Simulation summary

When monoclinic Fe2 Mn1 Pt3 (P2/m, no. 10) is calculated with PET-OMat-S (machine-learned potential) (remark: not the ground state), the incompressibility is 178 GPa.
We ran r²SCAN on monoclinic Cd2 Mg1 S1 Se1 Te1 (Cm, no. 8) (ε_biax = +3% in the (001) plane) and found that its volume is 29 Å³ per atom.
We ran TM on trigonal Ag1 Au2 Ga2 Lu1 (P-3m1, no. 164) and found that its calculated energy gap is 0.0 eV.
When monoclinic H1 S1 Se1 Y1 (P21/m, no. 11) is calculated with MACE-MPA-0 (machine-learned potential), the volume is 21 Å³ per atom.
When orthorhombic zirconium disulfide (ZrS2) (Pca21, no. 29) is calculated with r²SCAN, the min. optical phonon freq. at Γ (imag. as negative) is 92.02 1/cm.
When hexagonal Ba1 Sb1 (P-6m2, no. 187) is calculated with r²SCAN, the a-axis lattice constant is 5.459 Å, the lattice parameter c is 6.776 Å, the crystallographic density Dx is 4.921 g/cc and the average nearest-neighbor distance is 3.284 Å.
We ran GGA-PBEsol on rhombohedral Al7 N3 Sb4 (R3, no. 146) (in the Ga7N3Sb4 lattice) and found that its min. optical phonon freq. at Γ (imag. as negative) is 71.32 1/cm.
When CsScCdF6 (P312) is calculated with HSE, the calculated energy gap is 7.3 eV.
We ran r²SCAN on monoclinic Ag1 Na1 S4 Y2 (Pm, no. 6) (remark: doubtful: the cell and its end members may not have kept one structure) and found that its ΔE_mix vs. P2/m YAgS2 and P2/m YNaS2 is 7.454 meV per atom.
When cubic trichromium silicide (Cr3Si) (Fm-3m, no. 225) (uniaxial strain ε = +0.8% along [001]) is calculated with PBEsol+DMFT, the largest persistent d-electron local moment in the paramagnet is 0.651 μB, the largest instantaneous d-shell magnetic moment is 2.115 μB and the ratio of the quasiparticle effective mass to the band mass is 1.653.
When MnCo2In3 (Cmmm) is calculated with r²SCAN, the crystallographic density Dx is 7.766 g/cc, the average nearest-neighbor distance is 2.664 Å, the a-axis lattice constant is 5.360 Å, the b-axis length is 9.052 Å, the lattice parameter c is 4.559 Å and the average In-site bond length (6 nearest neighbors) is 2.712 Å.
When orthorhombic Ca1 Si1 Zn1 (Imma, no. 74) is calculated with optB88-vdW, the DOS near EF (about ±0.2 eV) is 0.329 states/eV per atom.
We ran r²SCAN on MgCdS2 (P-4m2) and found that its a-axis lattice constant is 4.086 Å, its lattice parameter c is 5.739 Å, its crystallographic density Dx is 3.481 g/cc and its average nearest-neighbor distance is 2.474 Å.
We ran HSE on CdLaZnIn2 (I4mm) and found that its min. optical phonon freq. at Γ (imag. as negative) is 60.44 1/cm.
We ran HSE on trigonal Au2 Ca1 Ga2 Sc1 (P-3m1, no. 164) (under 4 GPa) (remark: without LO-TO splitting) and found that its highest optical phonon frequency at Γ is 239 1/cm.
When ReTiMo2Te8 (Pmm2) is calculated with M06-SX, the magnetization M is 0.1 Bohr magnetons per atom.